Q: What does r²SCAN + harmonic transition-state theory give for an O vacancy near the interface of amorphous HfO2 on amorphous InGaZn4O7 (1.8 Å into the amorphous InGaZn4O7 from interface 1, total charge +1, reaction: H in the O vacancy → the vacancy + H on a nearby anion) (remark: one path at one site in one model; only H's modes are counted; no tunnelling; not checked against measurements)?
A: The kH/kD for the forward reaction at 125 °C is 2.0 and the kH/kD for the forward reaction at 400 °C is 1.6.

Q: What does PBE0-D3(BJ)//ωB97X-D3(BJ) give for gaseous ZnMe2 (name: dimethylzinc) (remark: not checked against measurements)?
A: The adiabatic ionization potential is 8.81 eV.

Q: What does PBEsol give for O_{i} migration in 4H-silicon carbide (space group P63mc) (path: the lowest for long-range travel within one plane, charge 0) (remark: a rival form or path lies close; not checked against measurements)?
A: The migration volume ΔVm = ∂Em/∂P is 0.3 Å3, the slope of migration energy vs. tensile biaxial strain in the (001) plane is -290 meV/%, the minimum strain derivative of the migration barrier over orientations, uniaxial stress along [100] (tensile strain positive) is -132 meV/% and the max. dE_m/dε over orientations (uniaxial stress ∥ [100], tensile ε > 0) is -104 meV/%.

Q: What does rev-vdW-DF2 give for SiH2(NHtBu)2 adsorbed on bare Mo(110) (coverage 0.65 per nm², reacted: split into SiC8H21N2 (on Mo) and H (on Mo), 1 Si-H bond opened) (remark: the same calculation in r2SCAN+rVV10 missed its lab check; other products may be lower)?
A: The E_ads for reactive adsorption from the gas phase (negative if exothermic) is -3.63 eV.

Task: estimate the HSE06 on r²SCAN+rVV10 geometries result for Lu,Nb co-doped antipolar orthorhombic Pbca HfO2 with 3.12% Lu and 3.12% Nb on the cation sites (fully relaxed, single Hf30LuNbO64 SQS) (remark: not checked against measurements).
Answer: energy referenced to the polar Pca21 structure -13.0 meV per formula unit

Q: What does LAK + Boltzmann transport with a constant relaxation time give for NiScC2 (space group P4/nmm) (DFT-r2SCAN optimised crystal structure) (remark: the same calculation in r2SCAN missed its lab check on Hall coefficients for a constant mean free path; the mean Hall coefficient's sign depends on the scattering that is assumed)?
A: The ordinary RH (B ∥ a, B → 0, 295 K) is 1.04 ×10⁻¹⁰ m³/C, the 295 K low-field ordinary Hall coefficient (B along c, electrons negative, holes positive) is 1.73 ×10⁻¹⁰ m³/C and the orientationally averaged weak-field ordinary Hall coefficient at 295 K is 1.27 ×10⁻¹⁰ m³/C.

Q: What does r2SCAN give for the (41-51) twin boundary in WC-type MoP (remark: not checked against measurements)?
A: The work of separation relative to the crystal's relaxed free surfaces is 2.97 J m⁻² and the work of separation of the perfect crystal along the grain boundary planes is 4.89 J m⁻².

Q: What does LAK on r²SCAN geometries give for an O atom (neighbours Ga at 1.91 Å (which has 5 O), Ga at 1.92 Å (5 O), Zn at 1.94 Å (4 O); 2.79 Å from the defect) at an O vacancy holding one H (charge +1; as H on metal; the missing O was bonded to 1 Ga and 3 Zn; nearest metals Ga at 1.8 Å, Zn at 1.9 Å, Zn at 2.9 Å, Zn at 3.1 Å and Ga at 3.3 Å) in a-InGaZnO4 cooled at a rate of 3 × 10¹² K/s (remark: such values missed their lab check; a learned potential made the glass; includes a lasting rearrangement of the glass)?
A: The electric quadrupole coupling constant C_Q of the O-17 nucleus is 4.41 MHz and the quadrupole asymmetry parameter η is 0.53.

Q: What does optB88-vdW//r²SCAN+rVV10 give for dicarbonyl(cyclopentadienyl)(ethyl)ruthenium adsorbed on amorphous SiO2 surface bearing 4.1 OH groups per nm² (in-plane cell area 1.45 nm²) (remark: not checked against measurements; one patch of a glass that a learned potential made; the slab has a lower form)?
A: The molecular adsorption energy (negative if bound) is -1.32 eV.

Q: What does r²SCAN-D4//PBE0-D3(BJ) give for the gas-phase reaction CH3NHCN → CH2NCN + H2 (remark: the same calculation in ωB97M-V missed its lab check on main-group barriers)?
A: The transition-state enthalpy relative to reactants at 298 K, one step is 372.6 kJ/mol.

Task: estimate the r²SCAN+rVV10 result for tetragonal (P42/nmc) Hf0.5Zr0.5O2 with Al on 6.25% of the cation sites, compensating vacancies on 1.56% of the O sites and uncompensated vacancies on 1.56% of the O sites (stress-free, one quasi-random Hf15Zr15Al2O62 cell) (remark: not checked against measurements; the cell is held, and may deform if free).
Answer: ε∞ (mean) 5.00

Task: estimate the binary-encounter-Bethe (BEB) theory on Hartree-Fock orbitals with an ωB97M-V threshold result for gaseous Al(CH2tBu)Cl2 (name: dichloro(neopentyl)aluminium) (remark: not checked against measurements).
Answer: total electron impact ionisation cross-section at 100 eV 20.7 Å², total electron impact ionisation cross-section at 200 eV 16.2 Å², total electron impact ionisation cross-section at 500 eV 9.35 Å² and total electron impact ionisation cross-section at 1000 eV 5.63 Å²

Task: estimate the r²SCAN-D4//ωB97X-D3(BJ) result for the GeCl2(OAc) + Cl⁻ channel of DEA to gaseous GeCl3(OAc) (remark: not checked against measurements).
Answer: 0 K thermochemical limit for the reaction 0.09 eV

Task: estimate the HSE06 result for interstitial hydrogen in amorphous indium gallium oxide (In:Ga = 1:1) (number of atoms: 180, sample index: 7) (remark: a learned potential made the glass; not checked against measurements; the RPA puts such levels lower in energy).
Answer: level depth EC − ε(+1/-1) with each charge at its own most stable site (charge -1 limited to the hydride form) -1.09 eV and (+1/-1) charge transition level below the conduction band minimum, between the most stable site of each charge state -0.63 eV

Q: What does RPBE on rescaled rev-vdW-DF2 geometries give for stepped Ru(10-15) with one Ru atom at a depth of 0.8 Å replaced by Ga (remark: the same calculation in rev-vdW-DF2 missed its lab check on pure metals)?
A: The substitution energy E_sub with GaH3 gas minus 3/2 H2 as the Ga reservoir and solid Ru as the Ru reservoir is -2.42 eV and the energy of segregation from the corresponding site 3.9 Å deep to this site (negative if favorable) is -1.15 eV.

Q: What does HSE06+D3(BJ)//r²SCAN+rVV10 give for a 2-atom Mo nanocluster on a bare rutile TiO2(110) support (lowest-energy structure found, unreacted with the surface) (remark: the same calculation in r2SCAN+rVV10 missed its lab check; the program warned about an electronic state; depends on the slab's thickness)?
A: The average adatom–adatom binding energy per atom of the cluster, isolated-adatom reference (positive = attractive) is 0.90 eV, the dissociation energy for loss of one atom as an isolated adatom is 1.80 eV and the binding energy per atom relative to free atoms (positive = bound) is 3.13 eV.